Calculated properties

H_i in a-In-Si-O (In:Si = 5:1) | HISS (remark: a learned potential made the glass; not checked against measurements; some of its traps are shallow in r2SCAN, and may ionise in a larger cell) | standard deviation among sites of the energy of the hydroxyl form with two neighbouring trapped electrons minus that of the hydride form in the -1 charge state 0.42 eV
H_i in a-In-Si-O (In:Si = 14:1) | r²SCAN (remark: a learned potential made the glass; not checked against measurements; some of its traps are shallow in r2SCAN, and may ionise in a larger cell) | standard deviation among sites of the energy of the hydroxyl form with two neighbouring trapped electrons minus that of the hydride form in the -1 charge state 0.32 eV